Computed values

We ran r2SCAN meta-GGA on Al_Si in an amorphous-SiO₂ stack between TaN(001) electrodes carrying 4.0×10¹⁴ additional O per cm² (2.4 Å from the electrode's outer plane at interface 1, at a site bonded to 4 O, 8.0×10¹³ per cm²) (remark: one site in one model; the defect moves or rebonds away from this site; includes another atom's leaving its site; not checked against measurements) and found that its formation energy at the electrode's Fermi level (against fcc Al and Si) is -1.15 eV.

When ScCp3 adsorbed on Sc/Si-terminated ScSi(010) (axes c < a < b) is calculated with RPBE//rev-vdW-DF2 (remark: the same calculation in rev-vdW-DF2 missed its lab check), the adsorption energy E_ads (negative = bound) is -0.15 eV and the formation energy relative to Sc(s), CH₄(g) and H₂(g) is 16.93 eV.

When Hf on Cu's site in Cu (Fm-3m) is calculated with DFT (PBEsol) (remark: this method missed its lab check), the isotropic elastic dipole (positive for lattice expansion) is 10.9 eV.

When Mg_{In} in bixbyite In₂O₃ (charge +1, spin 1, on the In site with 6 O at a mean 2.19 Å, about C1 symmetry, nucleus: In with 5 O at 2.09 to 2.20 Å, 3.7 Å from the atom with the most spin) is calculated with HSE06 hybrid DFT (remark: a lower, rearranged state exists; the isotropic part lacks core polarization), the indium-115 isotropic HFC constant is -84.3 MHz and the ¹¹⁵In anisotropic HF coupling A_aniso (A∥ = A_iso + 2A_aniso) is 0.61 MHz.

When the (30-32)[1-210] symmetric tilt grain boundary in hcp Os is calculated with RPBE (remark: not checked against measurements), the work of separation of the interface is 4.87 J/m2.

We ran RPBE on rescaled rev-vdW-DF2 geometries on As substituting for one Mo atom at a depth of 4.4 Å in Mo(110) (remark: the same calculation in rev-vdW-DF2 missed its lab check on pure metals) and found that its substitution energy of As for Mo (As referenced to gas-phase AsH₃ minus 3/2 H₂, Mo to solid Mo) is 0.10 eV.

We ran r2SCAN+rVV10 on clean beta-phase Mo₂N(001) substrate after H₂O adsorption (coverage 0.69 per nm², intact) (remark: the surface is metastable, as it has a lower form) and found that its shortest bond from adsorbate O to surface Mo is 2.28 Å and its largest change in O-H bond length on adsorption is 0.009 Å.

We ran HSE06 hybrid DFT on Ca₂Cu (Pnma, no. 62) (r2SCAN structure, axes b < a < c) (remark: without dispersion, so weakly bound layers or chains may lie too far apart) and found that its product of bulk resistivity and electron mean free path for current along a, with constant mean free path is 19.8 ×10⁻¹⁶ Ω m², its ρ₀λ product along b (constant mean free path approximation) is 16.2 ×10⁻¹⁶ Ω m², its resistivity–mean free path product for transport along c, constant-λ approximation is 19.3 ×10⁻¹⁶ Ω m² and its resistivity-mean free path product ρλ in the constant-λ approximation (from the orientationally averaged conductivity) is 18.3 ×10⁻¹⁶ Ω m².

We ran PBE0-D3(BJ)//ωB97X-D3(BJ) on the gas-phase dissociative electron attachment e⁻ + AlMe(NEt2) → AlMe + NEt2⁻ (remark: not checked against measurements) and found that its thermochemical threshold at 0 K is 1.77 eV.

We ran RPBE on an isolated Ir adatom at an W-alloyed A-type step edge on Ir(111) (W in alternate edge sites) (remark: the same calculation in r2SCAN+rVV10 missed its lab check on barriers; the added element's arrangement is assumed) and found that its terrace hopping barrier, upper terrace is 0.542 eV, its barrier to adatom hopping along the ascending step edge, on the lower terrace side is 1.480 eV, its hopping barrier for interlayer transport down the step, measured from the upper-edge site is 0.308 eV, its ΔEES for the hopping mechanism, ETS(descent) − ETS(terrace) is -1.209 eV, its downhill exchange barrier at the step, from the upper edge is 0.504 eV and its step-edge (Ehrlich–Schwoebel) barrier for interlayer exchange, descent saddle minus terrace saddle is -1.013 eV.

When a Ga atom (neighbours O at 1.85, 1.88, 1.89 and 1.96 Å; H at 1.88 and 2.13 Å; nearest metal Ga at 2.98 Å; 1.88 Å from the defect) at an O vacancy holding two H (charge +1; as two H on metals; the missing O was bonded to 2 Ga and 1 Zn; nearest metals Zn at 1.8 Å, Ga at 1.9 Å, Ga at 2.2 Å, Ga at 3.0 Å and Ga at 3.3 Å) in a-Ga-Zn-O (cation ratio Ga:Zn = 2:1) is calculated with r2SCAN meta-GGA (remark: a learned potential made the glass; the structure isn't a minimum in HSE06; this method's Ga and In couplings were 30 to 70% too small in two measured radicals; the isotropic part lacks core polarization; this form is never the stable one in HSE06), the ⁶⁹Ga isotropic hyperfine coupling constant is -50.6 MHz, the ⁶⁹Ga principal hyperfine coupling (smallest in magnitude) is -34.9 MHz, the ⁶⁹Ga hyperfine principal value (intermediate in magnitude) is -58.2 MHz and the principal ⁶⁹Ga hyperfine coupling constant of largest magnitude is -58.7 MHz.

We ran r2SCAN+SOC + a Boltzmann size-effect model on L10 MgIn (averaged over orientations, single crystal with fully diffuse surfaces) (remark: not checked against measurements; its bulk resistivity comes from a calculation that missed its lab check) and found that its line resistivity at 295 K (5 nm CD, aspect ratio 1) is 22.7 μΩ·cm, its line resistivity at 295 K (10 nm CD, aspect ratio 1) is 14.1 μΩ·cm, its line resistivity at 295 K (20 nm CD, aspect ratio 1) is 9.74 μΩ·cm and its line resistivity at 295 K (50 nm CD, aspect ratio 1) is 7.16 μΩ·cm.

We ran DD-PBE0 on HSE06 geometries on O_{P} in zincblende InP (F4̄3m, no. 216) (charge 0, spin 1/2, about Td symmetry, nucleus: P with 4 In at 2.56 to 2.57 Å, 8.32 Å from the atom with the most spin, mean of 12 alike) and found that its site spin magnetisation (Voronoi-cell integration) is 0.007 electrons.

When the fifth intermediate in the aqueous cleavage of the Ge-O bond of Ge(OH)2F-OGe(OH)3 (a cluster model of GeO2) by HF (3 further explicit waters, etchant at 1 mol/L, associative path; at this point: adduct) is calculated with ωB97M-V/SMD//B3LYP-D4, the Wiberg bond order between the central Ge and the leaving O is 0.36, the central Ge atomic charge (IAO) is 1.78 e and the leaving-oxygen IAO charge is -0.79 e.

We ran r2SCAN-D4/SMD//B3LYP-D4 on the aqueous cleavage of the Si-O bond of SiF3-OSiH3 (a cluster model of SiO2) by water (helped by F⁻) (3 further explicit waters, etchant at 1 mol/L, associative path) (remark: this method missed its lab check; no saddle was found, so a constrained structure stands in for it; in ωB97M-V/SMD it lies below a neighboring minimum, so is no barrier from that side) and found that its G(TS1) − G(separated reactants) for Si–F formation at 25 °C is 15.3 kJ mol⁻¹.

We ran HSE06 on r2SCAN geometries on an O atom (bonded to 1 In and 3 Zn at 1.97 to 2.18 Å) in amorphous mixed oxide of indium, gallium and zinc in the atomic proportions 5:1:6 (defect-free, quenched sample 2) (remark: such values missed their lab check; a learned potential made the glass) and found that its oxygen-17 quadrupolar coupling C_Q is 1.44 MHz.

We ran ωB97M-V//ωB97X-D3(BJ) on the gas-phase dissociation Ta(SiH3)F4⁺ (rearranged) → TaF4 + SiH3⁺ (remark: not checked against measurements) and found that its ΔE_diss(0 K) is 1.96 eV.

When the Mg recoil in MgO (Fm3̄m, no. 225) (bonded to 6 O, 184-atom cell at 0 K, kicked about 3° off [211], 37° from pointing at a bonded neighbour, on a line that passes 1.1 Å from the O atom 3.5 Å ahead, one trajectory after a recoil of 56.3 eV) is calculated with r2SCAN molecular dynamics, the final N_vac(Mg) is 0.00, the final N_vac(O) is 1, the number of surviving interstitials, off-site atoms and antisites is 2, the number of same-species replacements is 3 and the final displacement of the primary knock-on atom is 3.0 Å.

When Ge_{Si}-V_{Si} in beta-Si₃N₄ (in its lowest form at each charge) is calculated with HSE06 hybrid DFT (remark: the supercell may bias an open shell's anisotropy; not checked against measurements), the formation energy change ΔE_form at the VBM for defect charge -1 and a -1.5% hydrostatic change in cell volume is 45 meV, the formation energy change ΔE_form at the VBM for defect charge -1 and a +1.5% hydrostatic change in cell volume is -66 meV, the E_form(ε_biax = +2%) − E_form(ε_biax = 0), (001) plane, q = -1, EF = EV is -108 meV, the change in defect formation energy at -1% strain under uniaxial stress along [100] for charge state -1, most favorable orientation, Fermi level at the VBM is -109 meV and the change in defect formation energy at +1% strain under uniaxial stress along [100] for charge state -1, most favorable orientation, Fermi level at the VBM is -63 meV.

When interstitial F in Pd2Si (P-62m) (most stable site, F next to 1 Si) is calculated with r2SCAN meta-GGA, the F LVM energy (lowest of 3 modes, fixed host) is 23 meV, the F LVM energy (middle of 3 modes, fixed host) is 23 meV and the energy of the highest of the three local vibrational modes of F in a frozen host lattice is 59 meV.

When an In atom (with a share of the trapped electrons; neighbours O at 2.18, 2.21, 2.24 and 2.30 Å; nearest metal Zn at 2.70 Å; 3.6 Å from the defect) at interstitial H (charge -1; as a hydroxyl; nearest metals Zn at 2.3 Å, Zn at 2.4 Å, Zn at 2.5 Å, Zn at 2.7 Å and Zn at 2.9 Å) in amorphous In-Zn oxide (In:Zn = 1:3) is calculated with r2SCAN ΔSCF (remark: not checked against measurements; a learned potential made the glass; it may ionize in a larger cell; metals trap two of the electrons, and in HSE06 such forms are almost never as stable as charge +1; includes a lasting rearrangement of the glass; without the cell's charged background, about 0.2 eV higher per unit of positive charge), the core-electron binding energy shift ΔCEBE of In 3d from the In mean in the defect-free film is -0.59 eV.

When phenol adsorbed on bare Ru(0001) (coverage 0.99 per nm², intact) is calculated with vdW-DF2 (remark: the same calculation in r2SCAN+rVV10 missed its lab check), the adsorption energy (negative if bound) is -0.84 eV.

When planar-constrained hexagonal h-AlN with 33.3% of the cations replaced by Mg and 16.7% by Ta (stress-free, one quasi-random Al24Mg16Ta8N48 cell) is calculated with DFT-LDA (remark: not checked against measurements), the lattice parameter a is 3.428 Å and the c is 4.199 Å.

When the reaction Hf-O + HF → Hf-F + H-O of one molecule with one Hf-O bond in glassy Hf₂Si₂O₅N₂ (at one 2.04 Å bond picked for a low transition state, with the attacked Hf bonded to 2 N and 3 O, and the leaving O to 3 Hf at angles of 100° and 143° to the bond) is calculated with transition-state theory on r2SCAN+rVV10 (remark: not checked against measurements; a learned potential made the glass; rough, as the saddle's unstable mode wasn't resolved; the attacked bond doesn't fully break; no tunnelling or back reaction), the log10 of the attempt frequency in s⁻¹ at 25 °C, including the zero-point energy factor is 12.6, the log10 of the attempt frequency in s⁻¹ at 400 °C, including the zero-point energy factor is 12.4 and the log10 of the attempt frequency in s⁻¹ at 900 °C, including the zero-point energy factor is 12.3.

When Ru substitutional at the W site of freestanding single-layer 2H-WS₂ is calculated with dielectric-dependent range-separated hybrid r2SCAN (remark: such values missed their lab check), the (0/−) thermodynamic transition level above the valence band edge is 2.46 eV, the (0/−) thermodynamic transition level below the conduction band edge is 0.47 eV and the vacuum-referenced (0/-1) charge transition level is -3.97 eV.

When Si–N bond cleavage by F⁻ in the silicon nitride cluster model Si(NH₂)₃-NHSiF₃ in aqueous solution (3 further explicit waters, etchant at 1 mol/L, associative path) is calculated with ωB97M-V/SMD//B3LYP-D4 (remark: this method missed its lab check; the change with temperature is unreliable; ωB97M-V's Si-N barriers are far below those from measured etch rates), the activation free energy at 80 °C (largest rise from the reactants or any earlier minimum) is 90.2 kJ mol⁻¹ and the log₁₀(k_TST/s⁻¹) per bond (80 °C, [etchant] = 1 M) is -0.5.

We ran DFT (PBEsol) on ZrCu (P2₁/m, no. 11) (r2SCAN structure, axes a < b < c) (remark: the lattice has imaginary phonons at 295 K in one or more functionals) and found that its average carrier speed at the Fermi level is 2.68 ×10⁵ m/s.

When W(110) with 1/4 ML of substitutional Bi in the topmost layer is calculated with DFT (PBEsol) (remark: the added element's arrangement is assumed), the workfunction is 4.23 eV.

When the rhodium–antimony neutral-atom pair in isolation (lowest electronic state found) is calculated with scalar-relativistic r2SCAN, the ε_HOMO(R = 0.8 Å) is -5.05 eV, the ε_HOMO(R = 0.9 Å) is -4.66 eV, the ε_HOMO(R = 1 Å) is -5.05 eV, the ε_HOMO(R = 1.1 Å) is -4.79 eV, the ε_HOMO(R = 1.2 Å) is -4.90 eV and the ε_HOMO(R = 1.3 Å) is -4.36 eV.

When an In atom (neighbours O at 2.10, 2.18, 2.26 and 2.28 Å; H at 1.73 Å; nearest metal Zn at 3.05 Å; 1.73 Å from the defect) at an O vacancy holding two H (charge 0; as two H on metals; the missing O was bonded to 1 In, 1 Ga and 2 Zn; nearest metals Zn at 2.0 Å, Zn at 2.0 Å, Ga at 2.5 Å, In at 2.8 Å and Zn at 3.1 Å) in amorphous mixed oxide of indium, gallium and zinc in the atomic proportions 2:1:2 is calculated with HSE06 ΔSCF on r2SCAN geometries (remark: not checked against measurements; a learned potential made the glass; includes a lasting rearrangement of the glass), the core-electron binding energy shift ΔCEBE of In 3d from the In mean in the defect-free film is -0.06 eV.

When one Ni atom on suspended single-layer 1H-MoS₂ with a pair of neighbouring V_S in the upper face is calculated with rev-vdW-DF2 on r2SCAN+rVV10 geometries (remark: the same calculation in r2SCAN+rVV10 missed its lab check), the −ΔE_ads at the most stable site, relative to the free atom is 4.39 eV and the lowest-energy-site energy with respect to an adatom on the pristine monolayer is -0.97 eV.

When the gas-phase reaction Al(C2H5)2(EtCp) → Al(C2H5)2 + EtCp is calculated with ωB97M-V//PBE0-D3(BJ) (remark: not checked against measurements), the ΔrH(298 K) is 345.7 kJ mol⁻¹.